crystal	symmetry	functional	result
La4In2Se7	P21/m	r2SCAN+rVV10	density 5.40 g/cm³; energy above competing phases 135 meV/atom; cohesive energy 4.93 eV/atom
Ge9Te4S16	I-4	r²SCAN	density 3.61 g/cm³; cohesive energy 3.43 eV/atom